First-principles data

According to HSE06 ΔSCF on r²SCAN geometries, a random atom in amorphous oxide of In and Ga in the atomic ratio 3:1 (pristine) (remark: not checked against measurements; a learned potential made the glass) has an avg. ΔBE(O 1s) (64 sites, vs. mean O BE of the defect-free film) of 0.11 eV, an O 1s core-level binding energy shift relative to the O average in the defect-free film (minimum over 64 sites) of -0.75 eV, a highest of 64 site-resolved oxygen 1s binding-energy shifts, with the oxygen mean in the defect-free film taken as zero of 1.01 eV, a 1σ scatter in ΔE$_B$(O 1s) over 64 sites of 0.38 eV, a mean O 1s binding-energy shift of the 12 sites coordinated by 2 In and 1 Ga, referenced to the mean for O in the defect-free film of 0.16 eV and a mean O 1s binding-energy shift of the 6 sites coordinated by 2 In and 2 Ga, referenced to the mean for O in the defect-free film of 0.33 eV.
At the rev-vdW-DF2//r²SCAN+rVV10 level, the etch step (*Ge)(*GeH)2Ge• + PF5(g) → (*Ge)(*GeH)2GeF + PF4(g) (the dangling bond taking F from PF5) on Ge(110), with one H on each top Ge atom (1.36 nm² cell) (remark: r2SCAN+rVV10 missed its lab check on barriers; semilocal DFT tends to lower or remove radicals' barriers) shows a transition-state energy minus the sum of the isolated reactant energies of 0.37 eV and a backward barrier from the surface-bound products of 0.17 eV.
At the ωB97M-V//ωB97X-D3(BJ) level, the gas-phase dissociation MnCp(CO)2(CNMe) → Mn(CO)2(CNMe) + Cp (CNMe: methyl isocyanide) (remark: not checked against measurements; the double hybrid and the other functionals disagree) shows a bond dissociation energy (BDE) at 0 K of 4.38 eV.
According to HSE06 ΔSCF on r²SCAN geometries, Al substituting for Si adjacent to P substituting for Si (Al$_{\mathrm{Si}}$–P$_{\mathrm{Si}}$) in sinoite (Si$_2$N$_2$O) (charge 0, atom: Al with 1 O at 1.77 Å and 3 N at 1.81 to 1.82 Å, part of the defect) (remark: such values missed their lab check, which had only other elements) has a ΔE$_B$(Al 2p) relative to Al_Si (q = -1) of 1.02 eV.
According to rev-vdW-DF2, CH$_2$C(C)NH$_2$(ads) on CoSi$_2$(110) with Co/Si termination has a d(C_ads–Si_surf), shortest of 1.89 Å, a d(C_ads–Co_surf), shortest of 2.24 Å, a d(H_ads–Co_surf), shortest of 1.81 Å, a d(N_ads–Si_surf), shortest of 2.10 Å, a largest C-C bond length inside the adsorbate of 1.48 Å and a maximum C–H bond distance in the adsorbate of 1.15 Å.
According to r²SCAN, a C vacancy near the interface of nitrided SiO$_2$ on the polar faces of 4H-SiC (0.8 Å into the 4H-SiC from interface 2, the C face, (000-1), of 4H-SiC against nitrided SiO2, at a site bonded to 1 O + 3 Si, Fermi level at the VBM of 4H-SiC, against graphite) (remark: one site in one model; not checked against measurements) has a formation energy of the defect with charge q = +1 of 0.02 eV, a formation energy of the defect with charge q = 0 of 0.46 eV, a formation energy of the defect with charge q = -1 of 3.32 eV and a formation energy of the defect with charge q = -2 of 6.32 eV.
At the r²SCAN on r²SCAN+rVV10 geometries level, reacted NF3 (split into N2 (with N from the slab, on Ga) and 3 × F (on Ga)) on bare GaN(10$\bar{1}$0) surface (θ = 1.01 nm⁻²) (remark: other products may be lower) shows a vacuum level (VL) shift due to the adsorbate, referenced to the adsorbate-free surface of 0.82 eV.
At the r²SCAN+rVV10 level, a C atom (bonded to 2 O and C) of intact adsorbed CF3COOH on pristine (101) facet of anatase TiO$_2$ (θ = 0.86 nm⁻²) shows a distance from C to its nearest bonded O neighbour of 1.23 Å, a length of the longest carbon–oxygen bond of 1.28 Å, a C-C bond distance of 1.55 Å and a z − z(top heavy atom of the adsorbate-free surface) of 1.9 Å.
At the r²SCAN+rVV10//rev-vdW-DF2 level, Al(CH$_3$CH(CH$_2$)CH$_3$)3(ads) on NiAl(100) (Al termination) (remark: the same calculation in rev-vdW-DF2 missed its lab check; some starts fell apart, so it may be short-lived) shows an adsorption energy ΔE$_{ads}$ (exothermic negative) of -1.91 eV and a formation energy relative to Al(s), CH$_4$(g) and H$_2$(g) of 6.86 eV.
According to r²SCAN, Be substituting for Ga adjacent to H in an interstitial position (Be$_{\mathrm{Ga}}$–H$_{\mathrm{i}}$) in GaSb (charge 0, C3v symmetry, local vibrational mode: the 4th highest of 4, a bend or wag of H across its bonds to Be and Sb, 2-fold degenerate) has a harmonic wavenumber ν̃ of 262 cm-1.
According to r²SCAN+rVV10, layered perovskite Sr$_3$Ti$_2$O$_7$ (Ruddlesden-Popper type) with Ca occupying 2 of the Sr sites in every 2 formula units (lowest arrangement found, stress-free, space group Cc, the ideal Ruddlesden-Popper cell's axes a ≤ b) (remark: this method missed its lab check; the cell is polar, so this may be a frozen ferroelectric's response) has a Δε$_{soft}$/ε$_{ion}$ along a of 0.18 and a fraction of the b-axis ionic permittivity due to the soft mode of 0.18.
According to DD-PBE0 on HSE06 geometries, La substituting for Hf adjacent to W substituting for Hf (La$_{\mathrm{Hf}}$–W$_{\mathrm{Hf}}$) in ordered Hf$_{0.5}$Zr$_{0.5}$O$_2$ [Pc] (polar orthorhombic phase, Hf and Zr in alternate (001) planes, charge -2, spin 3/2, about C1 symmetry, nucleus: Zr with 7 O at 2.05 to 2.31 Å, 3.46 Å from the atom with the most spin) (remark: hardly checked against measurements for such a metal; the isotropic part is numerically unsure by about 3 MHz; the isotropic part lacks core polarization) has a ⁹¹Zr isotropic hyperfine coupling constant of -6.06 MHz.
At the HSE level, O interstitial in amorphous In-Ga-Zn-O (In:Ga:Zn = 3:1:1) (mean over 3 sites with 2 In + 1 Ga around the defect's anion) (remark: a learned potential made the glass; not checked against measurements; it may sooner change its charge at most sites; a lower hop is often missed) shows a lowest single-hop barrier (charge -2, the spare oxide ion moves on) of 1.08 eV.
According to r²SCAN, the recoil ejection of SiF2 from the surface of amorphous SiO$_2$ with free surface OH in reconstructed form, with HF added at 5.5 per nm² (whole SiF$_2$ group kicked along the outward surface normal, 2 Si–O bonds to the surface, group's Si atom 2.10 Å below the topmost atom, 1.45 nm² cell, 0 K) (remark: a learned potential made the glass) has a mean Si-O bond length between it and the substrate before the kick of 1.60 Å, a mean Si-F bond length within the group before the kick of 1.58 Å, a net charge of the group from Bader analysis before the impulse of 1.59 e, a Bader charge on the kicked Si atom before the kick of 3.26 e and a mean Bader charge on the bonded O neighbors before the kick of -1.61 e.
At the r²SCAN on HSE06 geometries level, Sc substituting for Zr adjacent to Ti substituting for Zr (Sc$_{\mathrm{Zr}}$–Ti$_{\mathrm{Zr}}$) in baddeleyite (ZrO$_2$) (charge 0, spin 1/2, about C1 symmetry, nucleus: O with 3 Zr at 2.04 to 2.18 Å, 2.9 Å from the atom with the most spin) (remark: a lower, rearranged state exists; in a test radical the isotropic part was over 25% off the all-electron value) shows an isotropic hyperfine interaction with the oxygen-17 nucleus of -6.00 MHz and a ¹⁷O anisotropic HFCC A$_{aniso}$ (A∥ = A$_{iso}$ + 2A_aniso) of -6.45 MHz.
According to HISS, Na substituting for Al (Na$_{\mathrm{Al}}$) in AlN (net magnetization 1 μB (q = -1), 0 μB (q = -2)) (remark: from an extrapolated curve; such barriers missed their lab check, and real ones can be far lower) has a classical activation energy for hole capture at charge -2, from the CC diagram of 0.70 eV.